crystal, space group, system, functional, result
Mg2 O3 S2 Zn3, P1, -, HSE06, lattice constant a 4.965 angstrom; lattice parameter b 5.971 angstrom; lattice constant c 6.033 angstrom; crystal density 3.976 g/cm³; average nearest-neighbour interatomic distance 2.054 angstrom
Sc6Zn4CdSi, Cmmm, -, r2SCAN, lattice constant a 4.713 angstrom; lattice parameter b 14.24 angstrom; lattice constant c 6.729 angstrom; crystal density 4.939 g/cm³; average nearest-neighbour interatomic distance 2.828 angstrom
Ni2SnSb, P-6m2, -, r2SCAN, lattice constant a 3.937 angstrom; lattice constant c 5.066 angstrom; crystal density 8.739 g/cm³; average nearest-neighbour interatomic distance 2.552 angstrom; shortest Sb–X distance (X in the first shell) 2.595 angstrom; distance from Sb to its farthest first-shell neighbor 2.595 angstrom
In1 O1 P1 Zn1, Pmc2_1, -1.5% uniaxial strain along [100], r2SCAN, lattice constant a 3.828 angstrom; lattice parameter b 6.245 angstrom; lattice constant c 5.926 angstrom; crystal density 5.325 g/cm³; average nearest-neighbour interatomic distance 2.154 angstrom; shortest P–X distance (X in the first shell) 2.289 angstrom
Ga4Al3N7, R3m, -, HSE06, lattice constant a 2.923 angstrom; lattice constant c 50.18 angstrom; crystal density 6.144 g/cm³; average nearest-neighbour interatomic distance 2.059 angstrom
C5 Ge3 Si4, P3m1, -, r2SCAN, lattice constant a 3.052 angstrom; lattice constant c 18.82 angstrom; crystal density 4.269 g/cm³; average nearest-neighbour interatomic distance 1.945 angstrom
Zr2NbCo2, Immm, -, PBEsol, lattice constant a 3.779 angstrom; lattice parameter b 5.297 angstrom; lattice constant c 8.209 angstrom; crystal density 7.947 g/cm³; average nearest-neighbour interatomic distance 2.539 angstrom
Cl2 S1 Sn1 Zn1, Cmcm, +1.6% uniaxial strain along [001], r2SCAN+rVV10, lattice constant a 3.774 angstrom; lattice parameter b 12.85 angstrom; lattice constant c 9.264 angstrom; crystal density 4.245 g/cm³; average nearest-neighbour interatomic distance 2.514 angstrom; shortest Sn–X distance (X in the first shell) 2.621 angstrom
CaGe2P2, R-3m, -0.8% biaxial strain in the (0001) plane, r2SCAN, lattice constant a 3.790 angstrom; lattice constant c 24.70 angstrom; crystal density 4.009 g/cm³; average nearest-neighbour interatomic distance 2.567 angstrom; shortest Ca–X distance (X in the first shell) 2.902 angstrom; distance from Ca to its farthest first-shell neighbor 2.902 angstrom
C5H5Cl3Zr, P2_1/m, at 1.5 GPa, HSE06+D3, lattice constant a 6.332 angstrom; lattice parameter b 10.41 angstrom; lattice constant c 6.539 angstrom; crystal density 2.249 g/cm³; average nearest-neighbour interatomic distance 1.443 angstrom
ordered LaSe0.8S0.2, I4/mmm, -, r2SCAN, lattice constant a 4.286 angstrom; lattice constant c 30.37 angstrom; crystal density 6.205 g/cm³; average nearest-neighbour interatomic distance 3.003 angstrom
W6Si3C2N, P2, -, r2SCAN, lattice constant a 4.119 angstrom; lattice parameter b 6.136 angstrom; lattice constant c 6.381 angstrom; crystal density 13.05 g/cm³; average nearest-neighbour interatomic distance 2.275 angstrom; lattice angle β of the conventional cell 104.8 degrees